TaCu5, (101) film, about 10 Å thick ({301} on the underlying tetragonal axes)
functional: rev-vdW-DF2
work function: 4.8 eV

W₂S₃Te in P2/m, #10, freestanding sheet, N = 2 layers
functional: rev-vdW-DF2
cleavage energy: 0.5 J/m2

Co₃Cu₄ in R3m, #160, (112̄0) surface plane, 5.0 Å thick film
functional: r2SCAN+rVV10
magnetic moment: 0.8 Bohr magnetons per atom

Ga₂PSb in C2/m, #12, (010) surface plane, 5.5 Å thick film
functional: HISS
theoretical E_gap: 0.0 eV

HgZn₃STe₃ in Amm2, #38, (010) surface plane, 8.5 Å thick film
functional: HISS
theoretical E_gap: 1.4 eV

Cu₂Pd₃O₈ in Imm2, #44
functional: DFT (PBEsol)
remark: doubtful: the cell and its end members may not have kept one structure
alloy formation enthalpy from the F4̄3m parent compounds Cu₅O₈ and Pd₅O₈: -55.93 meV atom⁻¹

MgCd₅Ga₂ in Amm2, #38
functional: r2SCAN meta-GGA
volume per atom: 21 Å³/atom

fcc Fe in Fm-3m, Ge substituting for Fe, 1 in 27
functional: AM05
DOS near E_F (about ±0.4 eV): 1.257 states/eV per atom
spin polarization near the Fermi level: -43.60 %
maximum site-projected spin moment: 2.595 Bohr magnetons

CaBiO₂I in Cmcm, #63, (110) surface plane, 5.2 Å thick film
functional: HSE06 hybrid DFT
theoretical minimum direct band gap: 4.303 eV

Ga₃AlAs₄ in P4̄m2, #115
functional: HSE06 hybrid DFT
remark: doubtful: the k-mesh, or the interpolation on it, may be too coarse
theoretical energy separation between the highest filled and lowest empty states: 1.708 eV

W₃ReS₇Se in P3m1, #156, Te-for-S substitution (site 7 of 7), 1/21 substitution
functional: rev-vdW-DF2
remark: doubtful: it includes the strain energy of another functional's geometry
ΔE_sub: 1.7 eV

Mg₄Hg₆Te₅S₃Se₂ in C2, #5
functional: r2SCAN meta-GGA
volume per atom: 30 Å³/atom